Computed values

Calculations on Au3LiRb2 in P-3m1 with r2SCAN+SOC (remark: doubtful: the cell and its end members may not have kept one structure) yield an alloy formation enthalpy from the Pm-3m parent compounds RbAu and LiAu of 28.15 meV atom⁻¹.